| Formula | Space group | Case | Functional | Remark | Result |
|---|---|---|---|---|---|
| lithium calcium ruthenium oxide LiCa2RuO6 | I4/m | uniaxial strain ε = +1.6% along [110] | AM05 | - | electronic density of states near the Fermi level (within about 0.2 eV) 0.494 states/eV per atom; spin polarization ratio near the Fermi energy 31.21 %; largest atomic spin magnetic moment 0.379 μ_B |
| Nb-Pt-Co compound Nb2PtCo3 | R-3m | - | WC | - | electronic density of states near the Fermi level (within about 0.2 eV) 1.506 states/eV per atom |
| ZrSnSe2Te2 | P-3m1 | (0001) plane strained biaxially by +1.5% | rev-vdW-DF2 | - | electronic density of states near the Fermi level (within about 0.2 eV) 0.342 states/eV per atom; strain-induced change in total energy 3.739 meV atom⁻¹; mean in-plane normal stress in the tension-positive convention 1.409 GPa |
| Fe-Co-Pt compound Fe3CoPt4 | C2/m | - | r²SCAN | - | electronic density of states near the Fermi level (within about 0.2 eV) 0.483 states/eV per atom; spin polarization ratio near the Fermi energy -40.08 %; largest atomic spin magnetic moment 3.257 μ_B |
| nickel lithium phosphide Ni5LiP | P4/mmm | +4.5% [110] uniaxial strain, lateral dimensions fixed | r2SCAN-L | - | electronic density of states near the Fermi level (within about 0.2 eV) 0.950 states/eV per atom; spin polarization ratio near the Fermi energy -49.34 %; largest atomic spin magnetic moment 0.353 μ_B |
| Cu-Pb compound Cu7Pb | Fm-3m | - | GGA-PBEsol | - | electronic density of states near the Fermi level (within about 0.2 eV) 0.295 states/eV per atom |
| EuZnSbF | P4/nmm | sheared by +0.75% between the [001] and [100] axes | v2-sregTM | - | electronic density of states near the Fermi level (within about 0.2 eV) 2.134 states/eV per atom; spin polarization ratio near the Fermi energy 98.85 %; largest atomic spin magnetic moment 6.554 μ_B |
| Cu-Ag compound Cu7Ag | Fm-3m | with the lattice vectors of Pd7Ag | LDA | - | electronic density of states near the Fermi level (within about 0.2 eV) 0.336 states/eV per atom; elastic stiffness constant C11 66.91 GPa; elastic stiffness constant C12 38.24 GPa |
| A15 Nb3Ge | Pm-3n | - | SG4 | doubtful: the average over energy may be far from the value at the Fermi level itself, and can even change the other way | electronic density of states near the Fermi level (within about 0.2 eV) 1.405 states/eV per atom |
| Hf-Os-Co compound Hf5Os4Co | P4/mmm | (001) in-plane biaxial strain of +3%, no out-of-plane cell relaxation | r²SCAN | doubtful | electronic density of states near the Fermi level (within about 0.2 eV) 0.298 states/eV per atom |
| MnNi6Ga | P4/mmm | -2.4% uniaxial strain along [001] | LDA | - | electronic density of states near the Fermi level (within about 0.2 eV) 1.251 states/eV per atom; spin polarization ratio near the Fermi energy 11.22 %; largest atomic spin magnetic moment 2.686 μ_B |
| palladium nickel boride PdNi2B | Cmcm | (001) plane strained biaxially by -0.5% | WC | - | electronic density of states near the Fermi level (within about 0.2 eV) 0.634 states/eV per atom |
| Z-phase TaCrN | P4/nmm | - | HSE | - | electronic density of states near the Fermi level (within about 0.2 eV) 0.250 states/eV per atom |
| CaAg2PbSSe3 | P1 | - | GGA-PBEsol | - | electronic density of states near the Fermi level (within about 0.2 eV) 0.480 states/eV per atom |
| orthorhombic nickel germanide | - | (001) plane strained biaxially by +1% | r²SCAN | - | electronic density of states near the Fermi level (within about 0.2 eV) 0.263 states/eV per atom; mean in-plane normal stress in the tension-positive convention 2.448 GPa |
| Au-Sn-Bi compound AuSnBi | I4mm | - | BEEF-vdW | - | electronic density of states near the Fermi level (within about 0.2 eV) 0.441 states/eV per atom |
| Nb-W-Mo compound Nb3W2Mo3 | Immm | - | GGA-PBEsol | - | electronic density of states near the Fermi level (within about 0.2 eV) 0.461 states/eV per atom; Voigt–Reuss–Hill shear modulus 111.5 GPa; Young's modulus (Voigt–Reuss–Hill average) 291.8 GPa; isotropic Poisson ratio (VRH) 0.308; longitudinal wave velocity of the polycrystalline aggregate 5.785 km s⁻¹; S-wave velocity of the polycrystalline material 3.047 km s⁻¹ |
| B19 TiPt | Pmma | +1.5% uniaxial strain along [010] | WC | - | electronic density of states near the Fermi level (within about 0.2 eV) 1.095 states/eV per atom; Fermi velocity averaged over the Fermi surface 3.025 10⁵ m/s; uniaxial tensile stress (negative in compression) 4.301 GPa |
| Ni-Ag-Cu compound Ni2AgCu5 | Pmm2 | - | GGA-PBEsol | - | electronic density of states near the Fermi level (within about 0.2 eV) 0.506 states/eV per atom |
| Mn4HgGaC2 | P-6m2 | spins ferromagnetic | r²SCAN | - | electronic density of states near the Fermi level (within about 0.2 eV) 0.349 states/eV per atom; spin polarization ratio near the Fermi energy -26.20 %; largest atomic spin magnetic moment 2.880 μ_B |
| WSiC2 | R3m | +0.8% uniaxial strain along [1-100] | GGA-PBEsol | - | electronic density of states near the Fermi level (within about 0.2 eV) 0.409 states/eV per atom; Fermi velocity averaged over the Fermi surface 3.435 10⁵ m/s; strain-induced change in total energy 0.752 meV atom⁻¹; uniaxial tensile stress (negative in compression) 2.753 GPa |
| cobalt copper indium antimonide CoCuInSb | P2/m | with the lattice vectors of CoAuInSb | mBEEF | - | electronic density of states near the Fermi level (within about 0.2 eV) 0.588 states/eV per atom |
| platinum germanide Pt5Ge | Cmmm | - | LDA | - | electronic density of states near the Fermi level (within about 0.2 eV) 0.899 states/eV per atom |
| La3In4Ge2 | C2/m | +1.5% biaxial strain in the (001) plane | HSE | - | electronic density of states near the Fermi level (within about 0.2 eV) 0.314 states/eV per atom; strain-induced change in total energy 5.981 meV atom⁻¹; mean in-plane normal stress in the tension-positive convention 2.212 GPa |
| Mo2Co5Rh | Amm2 | +3% biaxial strain in the (010) plane | r2SCAN-L | - | electronic density of states near the Fermi level (within about 0.2 eV) 0.747 states/eV per atom; spin polarization ratio near the Fermi energy 11.26 %; largest atomic spin magnetic moment 0.753 μ_B |
| Ti-Nb-Pt-Al compound TiNbPt3Al3 | Pmm2 | - | HSE | - | electronic density of states near the Fermi level (within about 0.2 eV) 0.357 states/eV per atom |
| Mn-Rh-Pd-Ga compound MnRhPdGa | F-43m | - | WC | - | electronic density of states near the Fermi level (within about 0.2 eV) 0.567 states/eV per atom; Fermi velocity averaged over the Fermi surface 4.276 10⁵ m/s; spin polarization ratio near the Fermi energy -25.76 %; largest atomic spin magnetic moment 3.897 μ_B |
| sodium titanium oxide NaTi2O4 | Imm2 | - | vdW-DF2 | - | electronic density of states near the Fermi level (within about 0.2 eV) 0.213 states/eV per atom; energy relative to the Pnma phase 69.09 meV atom⁻¹ |
| Mn-Pt-Pd-Ni compound MnPtPdNi | P2/m | - | r2SCAN+rVV10 | - | electronic density of states near the Fermi level (within about 0.2 eV) 0.590 states/eV per atom; Fermi velocity averaged over the Fermi surface 4.898 10⁵ m/s; spin polarization ratio near the Fermi energy -44.32 %; largest atomic spin magnetic moment 4.026 μ_B |
| Ta4AuC2As | P-6m2 | (0001) plane strained biaxially by -0.8% | GGA-PBEsol | - | electronic density of states near the Fermi level (within about 0.2 eV) 0.415 states/eV per atom; strain-induced change in total energy 1.732 meV atom⁻¹; mean in-plane normal stress in the tension-positive convention -1.940 GPa |
| lead mercury zinc telluride PbHgZnTe3 | I4mm | - | PBEsol+D3(BJ) | - | electronic density of states near the Fermi level (within about 0.2 eV) 0.514 states/eV per atom |
| lead mercury telluride Pb3HgTe4 | P4/mmm | at 6 GPa | SCAN | doubtful: the average over energy may be far from the value at the Fermi level itself, and can even change the other way | electronic density of states near the Fermi level (within about 0.2 eV) 0.298 states/eV per atom |